First-principles data

Within GGA-PBEsol, orthorhombic ordered NiGe0.5Si0.5 in Pmc21 (uniaxial [100] strain of -1.2%) is found to have an electronic DOS g(E_F) of 0.296 states/eV per atom, a total energy per atom referenced to zero strain of 0.665 meV atom⁻¹ and a uniaxial normal stress (compression negative) of -0.981 GPa. monoclinic Ti2NiS2Se2 in C2/m was studied in PW91, where its electronic DOS g(E_F) equals 0.328 states/eV per atom. Within optB86b-vdW, 1T-NbTe2 in P-3m1 is found to have an electronic DOS g(E_F) of 0.654 states/eV per atom and an average v_F of 4.680 10⁵ m/s. Within GGA-PBEsol, hexagonal TaSiC2 in P63mc (at a pressure of 6 GPa) is found to have an electronic DOS g(E_F) of 0.361 states/eV per atom. orthorhombic RuVO4 in Cmmm (uniaxial [001] strain of +2.4%) was studied in GGA-PBE, where its electronic DOS g(E_F) equals 0.735 states/eV per atom, its total energy per atom referenced to zero strain equals 4.156 meV atom⁻¹ and its uniaxial normal stress (compression negative) equals 4.913 GPa. Within r²SCAN, an ultrathin sheet of GeInSbTe4 is found to have an electronic DOS g(E_F) of 0.279 states/eV per atom. hexagonal CoSb6S2 in P-62m was studied in DFT-LDA, where its electronic DOS g(E_F) equals 0.749 states/eV per atom. tetragonal ordered Hf0.5Ti0.5N in P4/mmm was studied in RPBE, where its electronic DOS g(E_F) equals 0.429 states/eV per atom and its average v_F equals 7.171 10⁵ m/s. Within GGA-PBEsol, TiNbGe2 in Amm2 (+0.75% biaxial strain in the (100) plane) is found to have an electronic DOS g(E_F) of 0.503 states/eV per atom, an average v_F of 5.215 10⁵ m/s, a total energy per atom referenced to zero strain of 1.268 meV atom⁻¹ and a mean in-plane stress (negative in compression) of 1.587 GPa. hexagonal CoBN2 in P-6m2 was studied in r2SCAN+rVV10, where its electronic DOS g(E_F) equals 0.366 states/eV per atom and its average v_F equals 5.903 10⁵ m/s. CuCoPtNi in Pmmm was studied in PW91, where its electronic DOS g(E_F) equals 1.262 states/eV per atom, its average v_F equals 2.674 10⁵ m/s, its spin polarization near E_F equals -60.46 % and its maximum local spin moment equals 1.762 μB. tetragonal NiTi in P4/nmm (under biaxial strain of +3% in the (001) plane, other dimensions fixed) was studied in r²SCAN, where its electronic DOS g(E_F) equals 1.445 states/eV per atom and its average v_F equals 1.865 10⁵ m/s. In the lab, unstrained Fe (bcc, Im-3m) shows an ordered moment of 2.2 μB (for Fe, 0 K, neutron diffraction). α-Fe (uniaxial [110] strain of +0.75%) was studied in DFT-LDA, where its electronic DOS g(E_F) equals 1.016 states/eV per atom, its average v_F equals 4.246 10⁵ m/s, its spin polarization near E_F equals 33.38 %, its maximum local spin moment equals 1.925 μB and its uniaxial normal stress (compression negative) equals 2.241 GPa. Within GGA-PBE, trigonal In2Ti4CO in P-3m1 is found to have an electronic DOS g(E_F) of 0.545 states/eV per atom. cubic AgTi3 in Pm-3m was studied in r²SCAN, where its electronic DOS g(E_F) equals 2.126 states/eV per atom and its average v_F equals 1.421 10⁵ m/s. As measured, TiN (Fm-3m) has a shear modulus of 192 GPa (cubic), a Young's modulus of 343 GPa, a C11 of 625 GPa (cubic) and a C12 of 165 GPa (cubic). Within DFT-LDA, TiN is found to have an electronic DOS g(E_F) of 0.400 states/eV per atom, an average v_F of 7.462 10⁵ m/s, a G_VRH of 211.3 GPa, a modulus of elasticity (Hill average) of 518.2 GPa, an elastic stiffness constant C11 of 686.9 GPa and an elastic stiffness constant C12 of 129.7 GPa.